Crystal	Case	Method	Remark	Result
InGaZnO4 in the amorphous state	O atom (neighbours Ga at 1.83 Å (which has 4 O), Zn at 2.01 Å (4 O), In at 2.11 Å (4 O); 2.61 Å from the defect) at an O vacancy holding one H (charge -1; as H on metal; the missing O was bonded to 1 In, 1 Ga and 1 Zn; nearest metals Ga at 1.7 Å, Zn at 1.7 Å, In at 2.4 Å, Ga at 2.6 Å and In at 2.9 Å)	r²SCAN	such values missed their lab check; a learned potential made the glass; it may ionize in a larger cell; metals trap two of the electrons, and in HSE06 such forms are almost never as stable as charge +1	NQCC C_Q for ¹⁷O 4.79 MHz; ηQ 0.36
amorphous In-Ga oxide (In:Ga = 1:2)	O atom (bonded to 3 Ga; 2.41 Å from the defect) at an O vacancy holding two H (charge 0; as two H on metals; the missing O was bonded to 3 Ga; nearest metals Ga at 1.9 Å, Ga at 2.3 Å, Ga at 2.4 Å, Ga at 2.9 Å and Ga at 3.0 Å)	LAK on r2SCAN geometries	such values missed their lab check; a learned potential made the glass	NQCC C_Q for ¹⁷O 5.55 MHz
amorphous indium gallium zinc oxide with an atomic ratio of In:Ga:Zn = 3:2:1	O atom (bonded to 3 In; 3.22 Å from the defect) at an O vacancy (charge 0; the missing O was bonded to 3 In and 1 Ga; nearest metals In at 1.9 Å, In at 2.1 Å, In at 2.4 Å, Ga at 2.4 Å and Ga at 3.7 Å)	LAK on r2SCAN geometries	such values missed their lab check; a learned potential made the glass; it may ionize in a larger cell	NQCC C_Q for ¹⁷O 4.08 MHz
a-GaZnO (Ga:Zn = 2:1)	O atom (bonded to 2 Ga and 1 Zn at 1.82 to 1.98 Å) (the lower in coupling of 2 such), sample 8, generated by quenching, no defect introduced	LAK on r2SCAN geometries	such values missed their lab check; a learned potential made the glass	NQCC C_Q for ¹⁷O 4.90 MHz
a-InZnO (In:Zn = 1:2)	O atom (bonded to 2 In and 2 Zn; 3.41 Å from the defect) at an O vacancy with one H 2.9 Å away (charge -1; as H on metal; the missing O was bonded to 4 Zn; the metals nearest to the vacant site are Zn at 1.5 Å, Zn at 1.6 Å, Zn at 1.8 Å, Zn at 2.3 Å and Zn at 3.2 Å)	HSE06 on r2SCAN geometries	such values missed their lab check; a learned potential made the glass; it may ionize in a larger cell; metals trap two of the electrons, and in HSE06 such forms are almost never as stable as charge +1	NQCC C_Q for ¹⁷O 1.96 MHz
amorphous indium gallium zinc oxide with an atomic ratio of In:Ga:Zn = 4:1:1	O atom (bonded to 1 In and 3 Zn at 1.99 to 2.22 Å), sample 5, generated by quenching, no defect introduced	r2SCAN with semicore states	such values missed their lab check; a learned potential made the glass	NQCC C_Q for ¹⁷O -1.78 MHz
a-InZnO (In:Zn = 1:1)	O atom (bonded to 2 In and 2 Zn; 3.91 Å from the defect) at an O vacancy holding one H (charge +1; as H on metal; the missing O was bonded to 1 In and 2 Zn; nearest metals Zn at 1.7 Å, Zn at 1.9 Å, In at 2.2 Å, Zn at 3.3 Å and Zn at 3.5 Å)	LAK on r2SCAN geometries	such values missed their lab check; a learned potential made the glass	NQCC C_Q for ¹⁷O -2.43 MHz
a-InZnO (In:Zn = 2:1)	O atom (bonded to 2 In and 2 Zn at 1.97 to 2.18 Å), sample 8, generated by quenching, no defect introduced	r2SCAN with semicore states	such values missed their lab check; a learned potential made the glass	NQCC C_Q for ¹⁷O 1.57 MHz
amorphous In-Ga-Zn oxide (In:Ga:Zn = 1:4:1)	O atom (bonded to 1 In and 2 Ga at 1.83 to 2.20 Å), defect-free, quenched sample 6	LAK on r2SCAN geometries	such values missed their lab check; a learned potential made the glass	NQCC C_Q for ¹⁷O 4.82 MHz
a-InGaO (In:Ga = 1:5)	O atom (neighbours Ga at 1.86 Å (which has 4 O), Ga at 1.89 Å (3 O), In at 2.13 Å (6 O); 2.42 Å from the defect) at an O vacancy holding one H (charge -1; as H on metal; the missing O was bonded to 1 In and 2 Ga; nearest metals Ga at 1.4 Å, Ga at 1.6 Å, In at 2.4 Å, Ga at 2.9 Å and Ga at 3.4 Å)	HSE06 on r2SCAN geometries	such values missed their lab check; a learned potential made the glass; metals trap two of the electrons, and in HSE06 such forms are almost never as stable as charge +1	NQCC C_Q for ¹⁷O -5.42 MHz; ηQ 0.71
a-InZnO (In:Zn = 5:1)	O atom (bonded to 4 In at 2.10 to 2.41 Å), sample 7, generated by quenching, no defect introduced	LAK on r2SCAN geometries	such values missed their lab check; a learned potential made the glass; the sign means little, as η is near 1	NQCC C_Q for ¹⁷O 2.95 MHz
amorphous In-Ga-Zn oxide (In:Ga:Zn = 5:1:6)	O atom (bonded to 3 In and 1 Zn; 2.89 Å from the defect) at interstitial H (charge -1; as H on metal; nearest metals In at 1.9 Å, In at 2.1 Å, Zn at 2.7 Å, Zn at 2.9 Å and In at 3.1 Å)	r²SCAN	such values missed their lab check; a learned potential made the glass; usually not the lowest form at this charge	NQCC C_Q for ¹⁷O 2.03 MHz; ηQ 0.22
a-GaZnO (Ga:Zn = 1:1)	O atom (bonded to 3 Ga; 3.13 Å from the defect) at an O vacancy (charge +2; the missing O was bonded to 2 Ga and 1 Zn; nearest metals Ga at 1.7 Å, Ga at 2.0 Å, Zn at 2.3 Å, Ga at 2.6 Å and Ga at 2.7 Å)	HSE06 on r2SCAN geometries	such values missed their lab check; a learned potential made the glass	NQCC C_Q for ¹⁷O 6.33 MHz
amorphous indium gallium zinc oxide with an atomic ratio of In:Ga:Zn = 1:2:1	O atom (bonded to 1 In, 1 Ga and 2 Zn; 2.87 Å from the defect) at interstitial H (charge -1; as a hydroxyl; nearest metals In at 2.5 Å, Zn at 2.6 Å, In at 2.7 Å, In at 2.7 Å and Zn at 2.8 Å)	HSE06 on r2SCAN geometries	such values missed their lab check; a learned potential made the glass; it may ionize in a larger cell; metals trap two of the electrons, and in HSE06 such forms are almost never as stable as charge +1; includes a lasting rearrangement of the glass	NQCC C_Q for ¹⁷O 3.83 MHz
a-InGaO (In:Ga = 3:1)	O atom (bonded to 3 In and 1 Ga at 1.83 to 2.30 Å), sample 6, generated by quenching, no defect introduced	r2SCAN with semicore states	such values missed their lab check; a learned potential made the glass	NQCC C_Q for ¹⁷O -2.67 MHz
amorphous In-Ga-Zn oxide (In:Ga:Zn = 3:1:1)	O atom (bonded to 2 In and 1 Zn; 3.45 Å from the defect) at an O vacancy (charge 0; the missing O was bonded to 2 In and 2 Zn; nearest metals Zn at 1.6 Å, Zn at 1.8 Å, In at 1.8 Å, In at 2.5 Å and Zn at 3.7 Å)	LAK on r2SCAN geometries	such values missed their lab check; a learned potential made the glass	NQCC C_Q for ¹⁷O 4.02 MHz
amorphous indium gallium zinc oxide with an atomic ratio of In:Ga:Zn = 2:3:1	O atom (bonded to 2 In, 1 Ga and 1 Zn at 1.89 to 2.30 Å), sample 3, generated by quenching, no defect introduced	LAK on r2SCAN geometries	such values missed their lab check; a learned potential made the glass; the sign means little, as η is near 1	NQCC C_Q for ¹⁷O -1.55 MHz
a-InZnO (In:Zn = 1:3)	O atom (bonded to 1 In and 3 Zn; 3.63 Å from the defect) at an O vacancy (charge +2; the missing O was bonded to 1 In and 3 Zn; nearest metals Zn at 2.1 Å, Zn at 2.1 Å, In at 2.5 Å, Zn at 2.8 Å and In at 3.3 Å)	LAK on r2SCAN geometries	such values missed their lab check; a learned potential made the glass	NQCC C_Q for ¹⁷O -2.50 MHz
a-InGaO (In:Ga = 2:1)	O atom (bonded to 3 In at 2.02 to 2.14 Å), sample 6, generated by quenching, no defect introduced	LAK on r2SCAN geometries	such values missed their lab check; a learned potential made the glass	NQCC C_Q for ¹⁷O 5.36 MHz
a-GaZnO (Ga:Zn = 5:1)	O atom (bonded to 3 Ga; 2.73 Å from the defect) at an O vacancy holding one H (charge +1; as H on metal; the missing O was bonded to 2 Ga and 1 Zn; nearest metals Ga at 1.7 Å, Zn at 2.0 Å, Ga at 2.5 Å, Ga at 2.8 Å and Ga at 3.2 Å)	r²SCAN	such values missed their lab check; a learned potential made the glass	NQCC C_Q for ¹⁷O 5.79 MHz; ηQ 0.22
a-InGaO (In:Ga = 1:1)	O atom (bonded to 2 In and 1 Ga at 1.86 to 2.11 Å), sample 6, generated by quenching, no defect introduced	LAK on r2SCAN geometries	such values missed their lab check; a learned potential made the glass	NQCC C_Q for ¹⁷O 4.13 MHz
a-GaZnO (Ga:Zn = 1:5)	O atom (bonded to 4 Zn; 2.53 Å from the defect) at an O vacancy holding two H (charge 0; as two H on metals; the missing O was bonded to 4 Zn; nearest metals Zn at 1.6 Å, Zn at 2.1 Å, Zn at 2.1 Å, Zn at 2.7 Å and Zn at 3.5 Å)	HSE06 on r2SCAN geometries	such values missed their lab check; a learned potential made the glass; includes a lasting rearrangement of the glass	NQCC C_Q for ¹⁷O -2.33 MHz
amorphous indium gallium zinc oxide with an atomic ratio of In:Ga:Zn = 1:1:4	O atom (bonded to 1 Ga and 3 Zn at 1.79 to 2.43 Å), sample 5, generated by quenching, no defect introduced	LAK on r2SCAN geometries	such values missed their lab check; a learned potential made the glass	NQCC C_Q for ¹⁷O 3.47 MHz
amorphous indium gallium zinc oxide with an atomic ratio of In:Ga:Zn = 1:3:2	O atom (bonded to 3 Ga; 3.76 Å from the defect) at interstitial H (charge +1; as a hydroxyl; nearest metals Ga at 2.4 Å, Zn at 2.6 Å, Ga at 2.7 Å, Ga at 2.9 Å and Zn at 3.0 Å)	r²SCAN	such values missed their lab check; a learned potential made the glass	NQCC C_Q for ¹⁷O 4.65 MHz; ηQ 0.55
amorphous indium gallium zinc oxide with an atomic ratio of In:Ga:Zn = 5:1:3	O atom (neighbours Zn at 1.90 Å (which has 4 O), In at 2.07 Å (5 O), In at 2.11 Å (5 O); 2.89 Å from the defect) at an O vacancy (charge +2; the missing O was bonded to 3 In and 1 Zn; nearest metals Zn at 2.1 Å, In at 2.5 Å, In at 2.6 Å, In at 2.8 Å and Zn at 3.1 Å)	HSE06 on r2SCAN geometries	such values missed their lab check; a learned potential made the glass; includes a lasting rearrangement of the glass	NQCC C_Q for ¹⁷O 4.81 MHz; ηQ 0.30
a-GaZnO (Ga:Zn = 1:2)	O atom (bonded to 1 Ga and 2 Zn; 2.82 Å from the defect) at an O vacancy holding one H (charge -1; as H on metal; the missing O was bonded to 3 Ga; nearest metals Ga at 1.5 Å, Ga at 1.9 Å, Ga at 2.0 Å, Zn at 2.5 Å and Zn at 3.4 Å)	HSE06 on r2SCAN geometries	such values missed their lab check; a learned potential made the glass; it may ionize in a larger cell; metals trap two of the electrons, and in HSE06 such forms are almost never as stable as charge +1	NQCC C_Q for ¹⁷O 4.30 MHz
amorphous In-Ga-Zn oxide (In:Ga:Zn = 3:1:2)	O atom (bonded to 3 In and 1 Zn; 3.36 Å from the defect) at an O vacancy holding two H (charge 0; as two H on metals; the missing O was bonded to 4 In; nearest metals In at 2.1 Å, In at 2.2 Å, In at 2.5 Å, In at 2.5 Å and Ga at 3.6 Å)	HSE06 on r2SCAN geometries	such values missed their lab check; a learned potential made the glass	NQCC C_Q for ¹⁷O -2.54 MHz
amorphous indium gallium zinc oxide with an atomic ratio of In:Ga:Zn = 2:1:3	O atom (bonded to 1 In, 1 Ga and 2 Zn; 3.53 Å from the defect) at an O vacancy (charge +2; the missing O was bonded to 2 Ga and 1 Zn; nearest metals Ga at 1.4 Å, Zn at 2.2 Å, Ga at 2.5 Å, Zn at 2.7 Å and Zn at 2.8 Å)	r²SCAN	such values missed their lab check; a learned potential made the glass; includes a lasting rearrangement of the glass	NQCC C_Q for ¹⁷O 4.46 MHz; ηQ 0.47